Simulation summary

r²SCAN predicts that Y substituting for Mo in MoIr3 [P63/mmc] (1 in 6) has a substitutional energy of -0.5 eV. HSE gives Sb substituting for Bi (site 1 of 2) in NaScBi2O6 [R3] (1 in 8) (remark: doubtful: it includes the strain energy of another functional's geometry) a substitutional energy of -2.5 eV. LDA gives Cd incorporated on the Ga sublattice (site 6 of 6) in AsGa3PSb [Pm] (on 1 of 12 sublattice sites) (remark: doubtful: it includes the strain energy of another functional's geometry) a substitutional energy of 0.8 eV. PET-OMat-S (machine-learned potential) gives Pb incorporated on the In sublattice in AgInLaMg [F-43m] (on 1 of 8 sublattice sites) a substitutional energy of -0.1 eV. GGA-PBEsol gives Li incorporated on the K sublattice in HgKRbTe [F-43m] (on 1 of 8 sublattice sites) a substitutional energy of 0.5 eV. vdW-DF2 gives Mg incorporated on the Pt sublattice (next to 2 Cu and 10 Pt) in CuPt7 [Fm-3m] (on 1 of 28 sublattice sites) (remark: doubtful: it includes the strain energy of another functional's geometry) a substitutional energy of -2.5 eV. PET-OMAD-S (machine-learned potential) gives Br incorporated on the S sublattice (site 1 of 3) in Ge2S3Sb4Te5 [Cm] (on 1 of 9 sublattice sites) (remark: doubtful: it includes the strain energy of another functional's geometry) a substitutional energy of 0.1 eV. PET-MAD-S 1.6 (machine-learned potential) predicts that Sn incorporated on the In sublattice (site 3 of 3) in Ca2GaIn8 [Cmmm] (on 1 of 24 sublattice sites) has a substitutional energy of 0.2 eV.